## Hg2TeS (I-42d)
r2SCAN+rVV10 results
atomic volume: 29.9 Å3/atom